cubic SnS2O6 [No. 205] (using the SnSe2O6 cell parameters) was studied in optB86b-vdW, where its calculated minimum direct band gap equals 1.403 eV.
orthorhombic Fe2Ni2O [No. 65] was studied in PBE, where its magnetic moment equals 1.5 μB/atom.